Simulation summary

compound	space group	case	functional	remark	result
Sc3PtAu2	P4/mmm	on the lattice of Sc3PtNi2	MACE-MPA-0 (machine-learned potential)	-	elastic constant C44 80.34 GPa; ν (Hill average) 0.394; polycrystalline longitudinal sound velocity 4.948 km s⁻¹; S-wave velocity of the polycrystalline material 2.071 km s⁻¹; Debye temperature ΘD from the average sound velocity 273.2 K
NaCl3	R-3m	+1% uniaxial strain along [1-100]	DFT-PBEsol	doubtful	directionally averaged hole effective mass (harmonic mean) 2.302 mₑ